Computed values

Formula	Case	Theory	Remark	Total ionization cross section at an incident electron energy of 50 eV [Å²]	Total ionization cross section at an incident electron energy of 70 eV [Å²]	Total ionization cross section at an incident electron energy of 100 eV [Å²]	Total ionization cross section at an incident electron energy of 200 eV [Å²]	Total ionization cross section at an incident electron energy of 500 eV [Å²]	Total ionization cross section at an incident electron energy of 1000 eV [Å²]
gaseous CoCp(CO)(thf)	name: carbonyl(cyclopentadienyl)(tetrahydrofuran)cobalt	binary-encounter-Bethe (BEB) theory on Hartree-Fock orbitals with an ωB97M-V threshold	not checked against measurements; its ionization threshold is unsure; a ground state's spin is unsure	24.2	26.5	26.6	22.3	13.7	8.48